[HSE06 on r2SCAN geometries] an extra K atom in amorphous Si2N2O, charge +1, Fermi level at mid-gap, mean over cells' lowest sites (remark: not checked against measurements; a learned potential made the glass; the guest binds to a flaw of the glass in some cells; the glass settled further in some cells): solution energy (against a free K atom) = -2.13 eV
[r2SCAN+rVV10] amorphous SiCN:H dielectric whose H atomic fraction is 21% (represented by Si46N32C26H28), one CH4 molecule, lowest-energy site in one cell, centered 2.16 Å from the nearest atom of the pristine glass, shortest H–H contact 1.79 Å (remark: not checked against measurements; the glass is a bond-switching model; for the intact gas, which may also react with the glass): solution energy (from the free gas, negative if bound) = 0.19 eV, zero-point correction to the solution energy = 0.11 eV
[r²SCAN] excess Li atom in borophosphosilicate glass with B/Si = 3/14 and P/Si = 2/14, charge q = +1, EF − E_VBM = Eg/2, mean of the per-cell minimum-energy sites (remark: not checked against measurements; the glass is a bond-switching model): solution energy (against bulk Li) = -2.48 eV, solution energy (against a free Li atom) = -4.06 eV
[RPBE on r2SCAN geometries] interstitial Pb in amorphous Pd78Cu6Si16, largest-void insertion with ionic relaxation, mean of the per-site values (remark: not checked against measurements; a learned potential made the glass): solution energy (against bulk Pb) = -0.02 eV, solution energy at the easiest hop's saddle (against bulk Pb) = 1.08 eV
[r2SCAN+rVV10] fluorinated silicate glass (SiOF) containing 7 at.% F (Si36F8O68 cell), one NO molecule, most favorable site in one cell, center to nearest glass atom 3.01 Å before insertion, shortest contact after insertion 2.92 Å for N–F (remark: not checked against measurements; the glass is a bond-switching model; the search can miss sites where the gas takes an electron or reacts): solution energy (from the free gas, negative if bound) = -0.27 eV, zero-point correction to the solution energy = 0.02 eV
[rev-vdW-DF2 on r2SCAN+rVV10 geometries] amorphous Si44N62H26 (a model of SiN:H at 20 at.% H concentration), one H2 molecule, lowest-energy site in one cell, centered 2.02 Å from the nearest atom of the pristine glass, shortest H–H contact 2.01 Å (remark: not checked against measurements; the glass is a bond-switching model): solution energy (from the free gas, negative if bound) = -0.01 eV
[HSE06 on r2SCAN geometries] an extra Ga atom in hydrogenated amorphous silicon, with 10% H, charge +1, Fermi level at mid-gap, mean over cells' lowest sites (remark: not checked against measurements; a learned potential made the glass): solution energy (against a free Ga atom) = -2.55 eV
[PBEsol on r2SCAN geometries] WSi2 (I4/mmm), Mg on W's site, rich limits set by the pure elements or spontaneous vacancies, ignoring other compounds (remark: not checked against measurements; may not be converged with the cell's size): solution energy (W-rich, Mg from bulk Mg) = 2.97 eV, solution energy (Si-rich, Mg from bulk Mg) = 1.63 eV
[r2SCAN+rVV10 on r2SCAN geometries] extra gallium atom in sp² amorphous BN, charge q = +1, EF − E_VBM = Eg/2, mean of the per-cell minimum-energy sites (remark: not checked against measurements; the glass is a bond-switching model; the glass settled further in some cells): solution energy (against bulk Ga) = -0.20 eV, solution energy (against a free Ga atom) = -3.23 eV
[PBE0-D3(BJ) on r2SCAN+rVV10 geometries] amorphous silicon oxycarbide with 9% C and no H (modelled as Si42C10O64), one N2 molecule, at one cell's lowest site, centred 3.45 Å from the nearest atom of the undisturbed glass, closest contact N to O 3.27 Å (remark: not checked against measurements; the glass is a bond-switching model; for the intact gas, which may also react with the glass): solution energy (from the free gas, negative if bound) = -0.33 eV
[rev-vdW-DF2 on r2SCAN+rVV10 geometries] SiO2 glass of ordinary density modelled by the bond-switching method, one CO2 molecule, lowest-energy site in one cell, centered 2.98 Å from the nearest atom of the pristine glass, shortest O–O contact 2.85 Å (remark: not checked against measurements; the glass is a bond-switching model): solution energy (from the free gas, negative if bound) = -0.36 eV
[PBEsol on r2SCAN geometries] TiC (Fm-3m), C-site Ru, chemical potentials bounded by the elemental phases or spontaneous vacancy formation, competing compounds not considered (remark: not checked against measurements): solution energy (Ti-rich, Ru from bulk Ru) = 5.28 eV, solution energy (C-rich, Ru from bulk Ru) = 5.95 eV
[r²SCAN] an extra P atom in amorphous Ta2N, relaxed from the largest voids, mean over sites (remark: not checked against measurements; a learned potential made the glass; the glass settled further at some sites): solution energy (against bulk P) = -1.95 eV
[RPBE on r2SCAN geometries] Cu (Fm-3m), Na substitutional (remark: not checked against measurements): solution energy (against bulk Na) = 1.43 eV
[r2SCAN+rVV10 on r2SCAN geometries] interstitial Ge in amorphous Si3N4, in the 0 charge state, mean over the most stable site of each cell (remark: not checked against measurements; a learned potential made the glass; the guest binds to a flaw of the glass in some cells): solution energy (against bulk Ge) = 1.86 eV, solution energy (against a free Ge atom) = -2.20 eV
[RPBE on rescaled r2SCAN geometries] CuAl2 (I4/mcm), V_Al–Br complex, relative to the vacancy-free host, Br adjacent to 6 Al and 4 Cu, HBr as Br source and H2 as by-product, pure Al as reservoir for the removed Al (remark: not checked against measurements): solution energy (without zero-point energy) = 2.40 eV, solution energy (with zero-point energy from r2SCAN) = 2.39 eV
[r2SCAN+rVV10] Si3N4 (amorphous), one H2 molecule, most favorable site in one cell, center to nearest glass atom 2.39 Å before insertion, shortest contact after insertion 2.24 Å for H–N (remark: not checked against measurements; a learned potential made the glass; for the intact gas, which may also react with the glass): solution energy (from the free gas, negative if bound) = 0.34 eV, zero-point correction to the solution energy = 0.17 eV
[r²SCAN] Hf (P63/mmc), O trapped at a vacancy, O next to 5 Hf, including the vacancy's formation, O taken from H2O with release of H2 (remark: not checked against measurements; a site further from the vacancy may bind it more): solution energy (without zero-point energy) = -1.04 eV, solution energy (with zero-point energy) = -1.27 eV
[DD-PBE0 on r2SCAN geometries] an extra Ge atom in amorphous SiO2, charge +1, Fermi level at mid-gap, mean over cells' lowest sites (remark: not checked against measurements; a learned potential made the glass): solution energy (against a free Ge atom) = -1.33 eV
[r2SCAN on r2SCAN+rVV10 geometries] Si30C10O55H30 model of organosilicate glass (SiCOH) with a methyl-to-silicon ratio of 1:3, one H2O molecule, most favorable site in one cell, center to nearest glass atom 2.47 Å before insertion, shortest contact after insertion 1.90 Å for H–O (remark: not checked against measurements; the glass is a bond-switching model): solution energy (from the free gas, negative if bound) = -0.34 eV
[r²SCAN] WC (P-6m2), W-site Mo, chemical potentials bounded by the elemental phases or spontaneous vacancy formation, competing compounds not considered (remark: not checked against measurements): solution energy (W-rich, Mo from bulk Mo) = 0.04 eV, solution energy (C-rich, Mo from bulk Mo) = -0.42 eV
[r²SCAN] Al3Sc (Pm-3m), V_Sc–S complex, S coordination: 4 Al + 1 Sc, vacancy E_f included, S ref.: H2S with H2 evolved, Sc ref.: pure element (remark: not checked against measurements): solution energy (without zero-point energy) = 2.99 eV, solution energy (with zero-point energy) = 2.90 eV
[RPBE on r2SCAN geometries] TiN (Fm-3m), Ni on N's site, rich limits set by the pure elements or spontaneous vacancies, ignoring other compounds (remark: not checked against measurements): solution energy (Ti-rich, Ni from bulk Ni) = 2.60 eV, solution energy (N-rich, Ni from bulk Ni) = 4.37 eV
[optB86b-vdW on r2SCAN geometries] W (Im-3m), Ag substitutional (remark: not checked against measurements): solution energy (against bulk Ag) = 2.33 eV
[PBEsol on r2SCAN geometries] W2C (P-31m), W-site Si, chemical potentials bounded by the elemental phases or spontaneous vacancy formation, competing compounds not considered (remark: not checked against measurements): solution energy (W-rich, Si from bulk Si) = 1.74 eV, solution energy (C-rich, Si from bulk Si) = 1.64 eV
[r²SCAN] an extra Ru atom in amorphous Ni55W45, relaxed from the largest voids, mean over sites (remark: not checked against measurements; a learned potential made the glass): solution energy (against bulk Ru) = -0.02 eV, solution energy at the easiest hop's saddle (against bulk Ru) = 2.40 eV
[rev-vdW-DF2 on r2SCAN+rVV10 geometries] a-SiBCN containing 8 at.% H (Si28B24N54C8H10 cell), one NH3 molecule, most favorable site in one cell, center to nearest glass atom 2.45 Å before insertion, shortest contact after insertion 1.75 Å for H–N (remark: not checked against measurements; the glass is a bond-switching model; for the intact gas, which may also react with the glass): solution energy (from the free gas, negative if bound) = -1.70 eV
[PBEsol on r2SCAN geometries] interstitial Au in amorphous Ta2N, largest-void insertion with ionic relaxation, mean of the per-site values (remark: not checked against measurements; a learned potential made the glass; the glass settled further at some sites): solution energy (against bulk Au) = 0.02 eV
[PBEsol on r2SCAN geometries] CoSi2 (Fm-3m), Si-site Al (remark: not checked against measurements): solution energy (against bulk Al and bulk Si) = 0.37 eV
[r2SCAN+rVV10 on rescaled r2SCAN geometries] Ir (Fm-3m), interstitial N, lowest-energy site, N coordinated by 4 Ir, relative to gas-phase N2 (remark: the same calculation in r2SCAN missed its lab check on heats of solution): solution energy (without zero-point energy) = 2.90 eV, solution energy (with zero-point energy from r2SCAN) = 2.96 eV
[r²SCAN] interstitial Cu in amorphous LaAlO3, charge q = +2, EF − E_VBM = Eg/2, mean of the per-cell minimum-energy sites (remark: not checked against measurements; a learned potential made the glass): solution energy (against bulk Cu) = 1.73 eV, solution energy (against a free Cu atom) = -2.16 eV
[r2SCAN+rVV10 on r2SCAN geometries] interstitial Cu in amorphous GeSe2, charge q = -1, EF − E_VBM = Eg/2, mean of the per-cell minimum-energy sites (remark: not checked against measurements; a learned potential made the glass; the guest binds to a flaw of the glass in some cells): solution energy (against bulk Cu) = 0.01 eV, solution energy (against a free Cu atom) = -4.12 eV